DFT results

* ZnZr2Sb3 (No. 115): r2SCAN meta-GGA 11 component of the elastic stiffness tensor in Voigt notation 162 GPa, 12 component of the elastic stiffness tensor in Voigt notation 61.2 GPa, 13 component of the elastic stiffness tensor in Voigt notation 58.1 GPa, 33 component of the elastic stiffness tensor in Voigt notation 166 GPa, 44 component of the elastic stiffness tensor in Voigt notation 41.9 GPa, 66 component of the elastic stiffness tensor in Voigt notation 90.5 GPa
* Zn4Pd2Ir (No. 139): r2SCAN meta-GGA average partial charge on iridium by Bader partitioning -0.94 e, average partial charge on palladium by Bader partitioning -0.48 e, average partial charge on zinc by Bader partitioning 0.47 e
* LaYSi (I4/mmm): r2SCAN meta-GGA absorptive part of the interband relative permittivity at 0.5 eV 19, absorptive part of the interband relative permittivity at 0.75 eV 19, absorptive part of the interband relative permittivity at 1 eV 21, absorptive part of the interband relative permittivity at 1.25 eV 20, absorptive part of the interband relative permittivity at 1.5 eV 22, absorptive part of the interband relative permittivity at 2 eV 17
* HfCo4Au (F-43m): r2SCAN meta-GGA formation enthalpy -0.19 eV/atom